Relaxed structures from a DFT study of P on As's site at the As core of the 90° Shockley partial in GaAs (F-43m)

They can include metastable forms and reference structures, such as a clean host or a free molecule. Learned potentials proposed many of the starting structures, and made any amorphous part.

The defect in the dipole's cell (As287Ga288P, charge -3, net moment 1 μB), relaxed in r2SCAN:
576
Lattice="19.6274 -19.6999 0.0151 21.968 19.6999 -0.0305 0 0 16.0337" pbc="T T T"
As 20.424 -16.831 0.019
Ga 22.711 -15.997 0.018
As 15.65 -13.568 0.014
As 22.616 -13.539 0.013
Ga 17.97 -12.733 0.016
Ga 24.897 -12.674 0.005
As 10.973 -10.282 0.02
As 17.956 -10.267 0.013
As 24.873 -10.233 0.004
Ga 20.277 -9.443 0.01
As 20.319 -6.984 0.011
As 27.195 -6.987 -0.002
Ga 22.638 -6.153 0.006
Ga 29.499 -6.195 0.008
Ga 8.6 -6.118 0.02
Ga 15.699 -6.15 0.005
As 29.557 -3.765 -0.008
As 36.224 -3.783 0.024
As 8.51 -3.659 0.022
As 15.83 -3.691 0.001
As 22.763 -3.698 0.005
Ga 3.817 -2.865 0.019
Ga 18.191 -2.875 0.006
Ga 25.086 -2.862 -0.006
As 18.525 -0.43 0.006
As 25.343 -0.412 0.001
As 38.186 -0.449 -0.01
Ga 35.812 0.283 0.04
Ga 1.126 0.411 0.029
Ga 20.848 0.416 -0.006
As 28.102 2.844 0.003
As 35.386 2.754 -0.002
As 21.132 2.866 0.002
As 14.355 3.006 -0.005
Ga 30.515 3.607 0.041
Ga 23.466 3.7 0.004
Ga 37.689 3.662 -0.013
Ga 16.639 3.752 0.003
As 30.569 6.1 0.022
As 16.709 6.186 0.004
As 23.58 6.158 0.001
Ga 32.92 6.911 -0.003
Ga 19.005 6.991 -0.002
Ga 25.911 6.975 0.006
As 19.026 9.435 -0.001
As 25.947 9.438 0
Ga 14.431 10.222 0.016
Ga 21.323 10.264 -0.006
Ga 28.274 10.26 0.008
As 14.407 12.649 0.044
As 21.287 12.715 -0.01
As 28.25 12.727 -0.005
Ga 16.684 13.489 0.005
Ga 23.587 13.542 -0.011
As 23.485 15.996 -0.018
Ga 18.841 16.801 -0.012
Ga 31.84 -2.943 0.073
As 32.231 -0.563 0.144
As 3.468 -0.413 0.086
Ga 7.915 0.403 0.062
Ga 13.885 0.623 0.277
Ga 11.642 0.616 1.31
Ga 12.179 -6.057 1.947
As 12.244 -3.571 1.857
As 10.964 2.939 1.9
Ga 8.702 7.03 1.948
As 16.959 -16.837 2.012
Ga 19.258 -16 2.019
As 19.157 -13.542 2.016
As 26.044 -13.497 1.993
Ga 14.451 -12.769 2.021
Ga 21.461 -12.719 2.014
As 14.46 -10.278 2.013
As 21.433 -10.263 2.012
As 28.31 -10.24 1.988
Ga 30.622 -9.476 1.997
Ga 9.817 -9.404 2.028
Ga 16.791 -9.444 2.02
Ga 23.735 -9.429 2.011
As 30.618 -7.054 1.998
As 16.837 -6.973 2.024
As 23.768 -6.979 2.01
As 9.831 -6.905 2.018
Ga 19.175 -6.158 2.018
Ga 26.076 -6.164 2.001
As 5.034 -3.667 2.031
As 19.305 -3.698 2.025
As 26.169 -3.714 2
Ga 21.645 -2.864 2.013
Ga 28.475 -2.907 1.987
Ga 35.13 -2.869 2.027
Ga 14.686 -2.812 1.986
As 28.739 -0.46 1.954
As 34.648 -0.496 2.009
As 21.915 -0.412 2.025
Ga 17.497 0.406 2.039
Ga 24.249 0.43 2.006
Ga 39.302 0.407 1.978
As 4.235 2.876 2.006
As 17.711 2.864 2.008
As 24.606 2.874 2.013
Ga 34.14 3.514 2.006
Ga 20.015 3.693 2.012
Ga 26.982 3.677 2.021
Ga 6.487 3.762 1.966
Ga 13.206 3.831 1.971
As 34.091 6.038 1.998
As 20.126 6.149 2.004
As 27.074 6.147 2.013
As 13.265 6.25 1.999
Ga 29.43 6.939 2.036
Ga 15.573 6.991 2.007
Ga 22.436 6.984 2.006
As 15.583 9.422 2.013
As 22.475 9.442 2.001
As 29.459 9.431 2.013
Ga 17.875 10.242 2.004
Ga 24.789 10.272 2.003
As 17.842 12.681 2.003
As 24.767 12.733 1.998
Ga 20.122 13.526 1.995
Ga 27.083 13.572 2.002
As 20.021 15.972 1.984
Ga 22.294 16.813 1.984
As 21.995 19.27 1.99
Ga 32.896 -6.215 2.064
As 32.878 -3.79 2.112
Ga 7.352 -2.789 2.069
As 15.206 -0.4 2.067
Ga 31.112 0.279 2.139
Ga 4.661 0.427 2.073
As 31.694 2.726 2.052
As 7.045 -0.333 2.209
As 11.752 -0.359 3.638
Ga 11.194 -2.75 3.918
Ga 27.676 0.379 3.947
Ga 35.919 0.37 3.859
Ga 9.852 3.815 3.93
As 9.844 6.246 3.945
As 20.429 -16.826 4.026
Ga 22.719 -15.995 4.028
As 15.678 -13.547 4.02
As 22.613 -13.542 4.02
Ga 17.992 -12.721 4.021
Ga 24.904 -12.714 4.012
As 10.979 -10.275 4.027
As 17.97 -10.26 4.019
As 24.866 -10.267 4.012
Ga 27.163 -9.46 3.999
Ga 13.301 -9.4 4.008
Ga 20.288 -9.44 4.017
As 20.33 -6.983 4.017
As 27.167 -7.03 4.005
As 13.324 -6.906 3.988
Ga 29.477 -6.3 3.999
Ga 15.68 -6.115 4.027
Ga 22.646 -6.15 4.014
Ga 8.678 -6.005 4.029
As 29.479 -3.892 3.984
As 36.259 -3.762 4.007
As 22.769 -3.697 4.014
As 15.779 -3.647 4.039
As 8.705 -3.494 4.036
Ga 3.793 -2.873 4.024
Ga 18.164 -2.855 4.03
Ga 25.088 -2.869 4.006
As 3.462 -0.417 4.026
As 25.351 -0.419 4.005
As 38.255 -0.432 3.997
Ga 1.142 0.419 4.009
As 28.147 2.818 4.024
As 35.439 2.819 4.001
As 14.276 2.876 3.961
As 21.14 2.868 4.018
As 7.57 3.006 3.997
Ga 16.574 3.681 4.004
Ga 23.473 3.705 4.016
Ga 37.74 3.689 3.987
As 16.679 6.134 4.006
As 30.597 6.066 4.048
As 23.589 6.167 4.01
Ga 32.938 6.923 4.001
Ga 12.135 7.036 4.003
Ga 18.98 6.959 4.006
Ga 25.923 6.991 4.011
As 19.015 9.408 4.003
As 12.131 9.461 4.005
As 25.969 9.462 4.005
Ga 14.44 10.226 4.015
Ga 21.311 10.25 4.004
Ga 28.302 10.304 4.007
As 14.425 12.652 4.026
As 21.281 12.703 3.998
As 28.31 12.789 4
Ga 16.699 13.501 4.006
Ga 23.578 13.535 3.999
As 23.469 15.987 3.993
Ga 18.88 16.811 3.993
Ga 31.713 -3.024 4.131
As 18.498 -0.41 4.096
Ga 14.049 0.4 4.053
Ga 20.84 0.418 4.058
Ga 30.591 3.556 4.07
Ga 8.076 0.618 4.296
As 31.232 -0.622 4.569
Ga 10.312 0.609 5.334
As 28.955 -0.593 5.784
As 34.909 -0.463 5.891
As 10.936 2.935 5.912
As 16.964 -16.828 6.034
Ga 19.266 -15.998 6.036
As 19.161 -13.539 6.03
As 26.041 -13.494 6.031
Ga 14.502 -12.716 6.023
Ga 21.465 -12.719 6.028
As 21.435 -10.261 6.024
As 14.483 -10.242 6.011
As 28.311 -10.244 6.004
Ga 30.614 -9.455 6.027
Ga 9.819 -9.402 6.029
Ga 16.813 -9.429 6.022
Ga 23.737 -9.431 6.015
As 16.857 -6.967 6.017
As 23.769 -6.981 6.019
As 30.614 -7.03 6.028
As 9.83 -6.906 6.032
Ga 32.919 -6.267 6.05
Ga 19.192 -6.153 6.022
Ga 26.078 -6.178 6.014
Ga 12.176 -6.057 6.012
As 5.008 -3.694 6.02
As 19.327 -3.698 6.021
As 26.163 -3.733 6.015
As 12.23 -3.567 6.011
Ga 28.473 -2.985 5.984
Ga 21.669 -2.864 6.026
Ga 35.113 -2.927 5.991
Ga 7.313 -2.809 6.02
As 21.988 -0.417 6.037
Ga 24.317 0.43 6.028
Ga 39.347 0.422 5.993
As 4.227 2.882 6.024
As 17.683 2.862 6.017
As 24.62 2.879 6.017
Ga 13.225 3.729 5.976
Ga 20.001 3.686 6.013
Ga 26.989 3.683 6.003
Ga 34.251 3.662 6.019
Ga 6.49 3.765 6.026
As 20.118 6.144 6.011
As 34.152 6.136 6.009
As 13.25 6.179 5.995
As 27.078 6.153 6.013
Ga 8.706 7.019 5.967
Ga 15.553 6.965 6.007
Ga 22.429 6.978 6.009
Ga 29.428 6.958 6.022
As 15.577 9.403 6.012
As 22.47 9.435 6.007
As 29.457 9.444 6.012
Ga 17.872 10.225 6.005
Ga 24.784 10.263 6.006
As 17.851 12.665 5.996
As 24.757 12.72 6.002
Ga 20.129 13.525 6.004
Ga 27.071 13.553 5.997
As 20.033 15.976 5.999
Ga 22.308 16.822 6.004
As 22.052 19.285 6.011
As 32.891 -3.844 6.084
Ga 14.64 -2.782 6.064
As 6.76 -0.397 6.101
Ga 4.48 0.418 6.067
Ga 17.308 0.418 6.088
As 31.921 2.791 6.091
As 14.917 -0.33 6.208
Ga 32.638 0.393 6.282
As 10.202 -0.384 7.642
Ga 10.818 -2.773 7.918
Ga 27.951 0.395 7.947
Ga 35.949 0.36 7.908
Ga 9.867 3.784 7.932
As 20.428 -16.824 8.048
Ga 22.715 -15.992 8.042
As 15.673 -13.543 8.036
As 22.621 -13.533 8.034
Ga 17.991 -12.717 8.037
Ga 24.902 -12.667 8.024
As 10.981 -10.261 8.039
As 17.969 -10.253 8.032
As 24.881 -10.224 8.022
Ga 13.313 -9.424 8.02
Ga 20.289 -9.433 8.03
Ga 27.186 -9.414 8.008
As 20.334 -6.973 8.031
As 27.215 -6.97 8.02
As 13.356 -6.947 7.996
Ga 29.525 -6.172 8.033
Ga 8.6 -6.117 8.037
Ga 15.704 -6.142 8.024
Ga 22.655 -6.144 8.028
As 36.247 -3.799 7.986
As 8.509 -3.658 8.04
As 15.834 -3.685 8.02
As 22.795 -3.686 8.032
As 29.582 -3.723 8.041
Ga 3.823 -2.864 8.043
Ga 18.196 -2.87 8.027
Ga 25.129 -2.853 8.028
As 18.531 -0.425 8.027
As 25.527 -0.414 7.97
As 38.262 -0.441 7.993
Ga 20.857 0.418 8.018
As 28.193 2.849 7.985
As 35.439 2.806 8.026
As 7.625 2.887 8.007
As 21.133 2.869 8.018
As 14.351 3.006 8.011
Ga 30.608 3.606 8.049
Ga 23.467 3.704 8.012
Ga 37.744 3.691 8.019
Ga 16.634 3.755 8.019
As 30.601 6.101 8.018
As 9.836 6.219 7.967
As 16.706 6.188 8.016
As 23.578 6.162 8.014
Ga 32.942 6.941 8.014
Ga 12.132 7.007 7.998
Ga 19.002 6.991 8.015
Ga 25.911 6.978 8.012
As 12.127 9.44 8.012
As 19.027 9.434 8.013
As 25.947 9.44 8.012
Ga 14.438 10.201 8.018
Ga 21.323 10.264 8.012
Ga 28.273 10.266 8.013
As 14.424 12.625 8.033
As 21.291 12.714 8.01
As 28.249 12.731 8.008
Ga 16.702 13.467 7.993
Ga 23.591 13.543 8.01
As 23.492 15.996 8.009
Ga 18.865 16.795 7.999
As 3.483 -0.411 8.119
Ga 1.15 0.419 8.077
Ga 7.913 0.404 8.082
Ga 31.911 -3.02 8.15
Ga 13.879 0.624 8.295
As 32.474 -0.628 8.545
Ga 11.639 0.616 9.329
As 34.728 -0.632 9.764
As 12.243 -3.57 9.875
As 10.963 2.938 9.918
As 19.159 -13.539 10.042
As 26.044 -13.493 10.013
Ga 14.456 -12.764 10.041
Ga 21.465 -12.713 10.037
As 14.463 -10.274 10.033
As 21.442 -10.256 10.033
As 28.306 -10.236 10.011
Ga 30.607 -9.459 10.031
Ga 9.819 -9.399 10.047
Ga 16.795 -9.441 10.038
Ga 23.745 -9.418 10.031
As 16.842 -6.969 10.042
As 23.787 -6.967 10.03
As 30.601 -7.029 10.045
As 9.832 -6.902 10.037
Ga 19.181 -6.154 10.036
Ga 12.18 -6.055 9.966
Ga 26.096 -6.143 10.027
As 19.315 -3.693 10.041
As 26.226 -3.692 10.036
Ga 35.113 -3.047 10.001
Ga 21.659 -2.857 10.028
Ga 14.685 -2.811 10.002
As 28.874 -0.457 10.034
As 21.978 -0.409 10.017
Ga 24.346 0.422 9.979
Ga 39.278 0.41 10.028
As 4.238 2.877 10.03
As 17.709 2.869 10.023
As 24.625 2.875 10.004
Ga 34.128 3.535 10.027
Ga 20.014 3.698 10.025
Ga 26.997 3.672 10.001
Ga 6.489 3.765 9.987
Ga 13.205 3.829 9.989
As 27.081 6.146 10.006
As 34.095 6.052 10.015
As 13.266 6.247 10.018
As 20.124 6.154 10.021
Ga 8.7 7.032 9.969
Ga 15.574 6.987 10.023
Ga 22.435 6.985 10.02
Ga 29.429 6.958 10.021
As 15.584 9.417 10.027
As 22.474 9.443 10.019
As 29.458 9.443 10.014
Ga 17.875 10.238 10.017
Ga 24.789 10.271 10.018
As 17.841 12.678 10.012
As 24.767 12.731 10.017
Ga 20.122 13.522 10.013
Ga 27.084 13.57 10.02
As 20.018 15.971 10.007
Ga 22.292 16.815 10.007
As 21.977 19.271 10.021
As 16.962 -16.834 10.053
Ga 19.264 -15.995 10.052
Ga 32.917 -6.328 10.072
As 5.036 -3.669 10.053
Ga 28.559 -2.912 10.098
Ga 7.354 -2.79 10.089
As 15.204 -0.399 10.081
Ga 4.667 0.429 10.104
Ga 17.493 0.41 10.053
As 31.686 2.787 10.103
As 32.881 -3.932 10.154
As 7.049 -0.334 10.232
Ga 31.186 0.359 10.346
As 11.753 -0.359 11.656
Ga 11.194 -2.75 11.936
Ga 9.854 3.813 11.948
Ga 22.724 -15.988 12.049
As 15.646 -13.582 12.043
As 22.621 -13.533 12.04
Ga 17.969 -12.741 12.043
Ga 24.912 -12.695 12.031
As 10.978 -10.279 12.046
As 17.96 -10.276 12.037
As 24.886 -10.242 12.031
Ga 13.297 -9.404 12.029
Ga 20.281 -9.446 12.035
Ga 27.185 -9.416 12.021
As 20.33 -6.987 12.033
As 27.212 -6.971 12.03
As 13.323 -6.909 12.006
Ga 15.678 -6.117 12.044
Ga 22.648 -6.146 12.031
Ga 29.506 -6.132 12.041
Ga 8.678 -6.006 12.048
As 36.245 -3.789 12.031
As 22.78 -3.692 12.028
Ga 3.789 -2.876 12.044
Ga 18.162 -2.854 12.04
Ga 25.104 -2.859 12.028
As 3.45 -0.42 12.048
As 25.392 -0.409 12.011
As 38.087 -0.448 11.967
Ga 35.646 0.298 12.002
Ga 1.125 0.416 12.038
Ga 20.857 0.417 12.043
Ga 27.725 0.424 12.004
As 35.359 2.768 12.024
As 14.279 2.874 11.977
As 21.146 2.869 12.023
As 28.115 2.865 12.029
As 7.572 3.004 12.015
Ga 37.69 3.647 12.018
Ga 16.576 3.685 12.021
Ga 23.481 3.7 12.016
As 16.679 6.139 12.027
As 30.569 6.132 12.045
As 9.843 6.243 11.962
As 23.593 6.162 12.018
Ga 32.928 6.916 12.028
Ga 12.133 7.032 12.019
Ga 18.98 6.964 12.025
Ga 25.927 6.985 12.015
As 19.01 9.415 12.024
As 12.129 9.456 12.022
As 25.97 9.457 12.016
Ga 14.445 10.199 12.04
Ga 21.309 10.251 12.022
Ga 28.302 10.3 12.02
As 21.275 12.704 12.02
As 28.311 12.786 12.016
Ga 16.693 13.478 12.019
Ga 23.574 13.532 12.017
As 23.464 15.986 12.014
Ga 18.853 16.809 12.004
As 20.435 -16.825 12.051
P 29.563 -3.765 12.051
As 15.778 -3.648 12.053
As 8.707 -3.496 12.055
Ga 31.782 -2.975 12.136
As 18.51 -0.409 12.097
Ga 14.05 0.399 12.069
Ga 30.516 3.657 12.09
As 14.427 12.614 12.063
As 32.28 -0.606 12.264
Ga 8.081 0.617 12.316
Ga 10.315 0.609 13.353
As 10.939 2.934 13.928
As 16.938 -16.849 14.048
Ga 19.245 -16.011 14.049
As 19.149 -13.551 14.047
As 26.041 -13.494 14.047
Ga 14.439 -12.78 14.043
Ga 21.457 -12.723 14.044
As 14.456 -10.288 14.028
As 21.433 -10.264 14.04
As 28.308 -10.245 14.02
Ga 16.789 -9.456 14.038
Ga 9.818 -9.406 14.049
Ga 23.736 -9.424 14.031
Ga 30.604 -9.448 14.03
As 16.843 -6.987 14.032
As 23.773 -6.973 14.035
As 30.602 -7.022 14.034
As 9.83 -6.909 14.049
Ga 19.179 -6.165 14.035
Ga 12.175 -6.059 14.029
Ga 26.081 -6.149 14.03
As 5.009 -3.699 14.037
As 19.314 -3.708 14.03
As 26.198 -3.702 14.028
As 12.231 -3.569 14.027
Ga 35.114 -2.962 14.039
Ga 21.653 -2.87 14.03
Ga 28.522 -2.911 13.992
Ga 7.313 -2.811 14.037
As 28.763 -0.46 14.012
As 21.966 -0.422 14.034
Ga 24.286 0.431 14.016
Ga 39.227 0.388 13.992
As 4.232 2.88 14.04
As 17.689 2.862 14.031
As 24.603 2.879 14.03
Ga 34.082 3.492 14.049
Ga 13.229 3.726 13.991
Ga 20.009 3.683 14.025
Ga 26.962 3.697 14.034
Ga 6.493 3.765 14.042
As 34.081 6.024 14.028
As 20.122 6.143 14.027
As 13.254 6.174 14.008
As 27.068 6.162 14.031
Ga 8.704 7.018 13.981
Ga 15.555 6.966 14.032
Ga 22.436 6.972 14.024
As 15.576 9.403 14.047
As 22.471 9.431 14.023
As 29.452 9.452 14.034
Ga 17.868 10.235 14.029
Ga 24.786 10.255 14.021
As 17.834 12.677 14.031
As 24.757 12.714 14.017
Ga 20.114 13.53 14.022
Ga 27.071 13.546 14.015
As 20.01 15.981 14.016
Ga 22.287 16.823 14.016
As 21.975 19.281 14.009
Ga 32.908 -6.281 14.078
As 32.881 -3.883 14.106
Ga 14.641 -2.783 14.08
As 34.716 -0.576 14.056
As 6.761 -0.399 14.116
Ga 4.481 0.416 14.08
Ga 17.317 0.417 14.095
As 31.645 2.73 14.076
Ga 29.415 6.972 14.051
As 14.923 -0.331 14.221
Ga 31.119 0.253 14.179
As 10.205 -0.384 15.658
Ga 10.819 -2.774 15.934
Ga 9.869 3.784 15.947
Ga 13.302 -9.438 16.034
Ga 27.175 -9.426 16.023
As 13.352 -6.958 16.011
Ga 27.675 0.401 15.994
As 7.628 2.886 16.022
As 9.838 6.218 15.98
Ga 12.134 7.005 16.006
As 12.129 9.435 16.009
